At the BLYP level, Pt4Cu3Sn in I4/mmm shows a density of states within about 0.4 eV of the Fermi energy of 0.352 states/eV per atom.
According to DFT-r2SCAN, a neutral tungsten vacancy (V_W) in ZrTiW2Si8 in C222 (24-atom simulation cell) has an average outward breathing displacement of the defect's nearest neighbours of -0.022 Å and a maximum host-atom displacement of 0.220 Å.
According to r²SCAN+SOC, a nanosheet of MoReS3Se in Cm (3-layer) (remark: doubtful) has a work function of 4.28 eV.
According to B1WC, Ca4PbGeO8 in Cmmm (remark: doubtful: it includes the strain energy of another functional's geometry) has a mixing energy relative to Ca2GeO4 and Ca2PbO4 in the I4/mmm structure of 13.87 meV/atom.
At the DFT-r2SCAN level, a neutral boron vacancy (V_B) in TaRu3B in Pm-3m (pure-element reservoirs, 35-atom supercell) shows a formation enthalpy of -0.09 eV.
According to vdW-DF3-opt1, a neutral arsenic vacancy (V_As) in Sc8As3Te4S in R-3m (pure-element reservoirs, 32-atom supercell) (remark: doubtful: it includes the strain energy of another functional's geometry) has a formation enthalpy of 4.11 eV.
At the MGGAC level, the (110) facet of magnesium acetylide (MgC2) in P4_2/mnm (thickness t = 11.1 Å) shows an electron affinity (EA) of 3.64 eV.
According to DFT-r2SCAN, the Fe2PtPd (110) surface in P4/mmm (thickness t = 9.5 Å) (remark: doubtful: it includes the strain energy of another functional's geometry) has a surface energy of 2.11 J m⁻².
According to DFT-PBEsol, In4AlAs5 in I-4 has a G_VRH of 28.54 GPa, a Young's modulus (Voigt–Reuss–Hill average) of 73.64 GPa, a C11 of 90.38 GPa, a C12 of 39.00 GPa, a C13 of 45.84 GPa and a C33 of 83.51 GPa.
According to DFT-r2SCAN, a neutral Zn-on-Sb antisite in SrZnSbF in P4/nmm (32-atom cell) has an average outward breathing displacement of the defect's nearest neighbours of -0.129 Å and a maximum host-atom displacement of 0.151 Å.
At the DFT-r2SCAN level, SnSi2 in P2/m shows a unit-cell parameter a of 7.129 Å, a unit-cell edge length b of 4.122 Å and a c-axis length of 10.06 Å.
According to HSE12, PdCu4 in C2/m has a density of states within about 0.4 eV of the Fermi energy of 0.220 states/eV per atom.